Computed values

amorphous organosilicate dielectric (SiCOH) with a CH$_2$ bridge fraction of 0.25 (model composition Si$_{32}$C$_{16}$O$_{48}$H$_{32}$), one H2 molecule, static, min.-energy site, 1 cell, d(center–nearest atom) = 2.73 Å in pristine glass, min. contact d(H···H) = 2.65 Å by r2SCAN+rVV10 (remark: the glass is a bond-switching model) → molecular Bader charge -0.01 e, intramolecular bond distance 0.747 angstrom, largest single-atom displacement of the glass network 0.09 angstrom, glass strain energy 0.00 eV
PtAl$_2$ (platinum dialuminide) (Fm-3m), bound Cl–vacancy pair, with the vacancy on the Pt site,, Cl uptake from HCl with H$_2$ evolution, at a site bordered by 8 Al, counting the cost of creating the vacancy by moving one Pt to its elemental phase by r2SCAN+rVV10 on rescaled r2SCAN geometries (remark: not checked against measurements) → dissolution energy neglecting zero-point vibrations 2.92 eV, solution energy including r2SCAN zero-point energy 2.88 eV
bare α-Al$_2$O$_3$(0001) slab, ordered monolayer of the carboxylic acid C5H10O2 (R-COOH → RCOO* + H*, R = butyl, H* on a surface anion), 3.41 molecules/nm², 2 per cell by rev-vdW-DF2 (remark: this kind of calculation missed its lab check; such tilts were far too large; a surface atom has sunk, which raises the work function, and another form may be as low) → average tilt of the tails away from the perpendicular to the surface 78.5 °
gas-phase dissociative electron attachment e⁻ + iPr → CH3CH⁻ + CH3, parent molecule: isopropyl radical by r2SCAN-D4//ωB97X-D3(BJ) (remark: not checked against measurements) → thermochemical onset at 0 K 3.72 eV
(10-14) surface of MgCl$_2$, top Mg atom (originally bonded to 5 Cl) carrying 2 N2H4, A = 1.56 nm² per surface cell by r2SCAN+rVV10 → Bader charge on Mg 1.74 e, net Bader charge of all ligands -0.02 e, displacement of the Mg atom away from the surface 0.45 angstrom, shortest Mg–surface bond length 2.46 angstrom, number of surface bonds retained by the Mg atom 4
a-In–Ga–Zn–O with cation ratio In:Ga:Zn = 1:3:2, nearest metal to an H on metal at an O vacancy holding two H (charge +2) by r2SCAN ΔSCF (remark: not checked against measurements; a learned potential made the glass; without the cell's charged background, about 0.2 eV higher per unit of positive charge; some sites include a lasting rearrangement of the glass) → mean Ga 2p core-level binding-energy shift over 6 Ga sites (relative to the Ga mean in the defect-free film) 0.43 eV, minimum Ga 2p core-level binding-energy shift over 6 Ga sites (relative to the Ga mean in the defect-free film) -0.19 eV, highest gallium 2p binding-energy shift among the 6 sites occupied by gallium, with that element's mean in the defect-free film taken as zero 0.83 eV
Au segregated at the Σ9 (221)[1-10] symmetric tilt grain boundary in fcc Cu, most stable site, solute coverage of 1 atom per 0.77 nm² by DFT-r2SCAN → nearest Cu neighbor distance of the Au solute 2.55 angstrom, net Bader charge of the Au solute -0.56 e, atomic volume of the Au solute (Voronoi) 13.2 Å3
Sn substituting for Zn, with H added, near the a-Al$_2$O$_3$/a-InGaZn$_4$O$_7$ interface, d$_{int}$ = 0.3 Å (in a-InGaZn$_4$O$_7$, from interface #1) by HISS (remark: one site in one model; the glass itself may hold the carrier; its depth differs with its charge; the same calculation in HSE06 missed its lab check) → +3/+1 CTL referenced to the VBM of amorphous InGaZn$_4$O$_7$ 2.51 eV
Si(100)-(2×1), with one F on each dimer atom, etch step (*Si)2(*SiF)Si• + HF(g) → (*Si)2(*SiF)SiF + H(g) (the dangling bond taking F from HF), 1.18 nm² cell by r2SCAN+rVV10 → ZPE(separated products) − ZPE(separated reactants) -0.18 eV
monoclinic zirconia, Ge-on-Zr substitution, net magnetization 1 μB (q = -1), 0 μB (q = -2) by DD-r2SCAN (remark: one charge is never the lowest (negative U)) → configuration coordinate displacement ΔQ for the -1/-2 transition 1.86 amu^½ Å, max. atomic displacement, -1/-2 0.14 angstrom
a-SiO$_2$/a-InGaZnO$_4$ interface with a nearby oxygen vacancy, 2.2 Å into the amorphous InGaZnO4 from interface 1, total charge 0, reaction: the O vacancy + H2 → 2 H on its cations by HISS (remark: one path at one site in one model; may include a change elsewhere in the stack; not checked against measurements) → E$_{TS}$ − E$_{IS}$ 0.80 eV, E$_{TS}$ − E$_{FS}$ 0.88 eV, reaction energy, ΔE -0.08 eV
CH$_3$CH/Ir(111) adsorption system by rev-vdW-DF2 → q$_{Bader}$(ads) -0.13 e, change in work function due to adsorption of one adsorbate per 1.03 nm² -0.51 eV, largest harmonic frequency of the adsorbed species 2973 cm^-1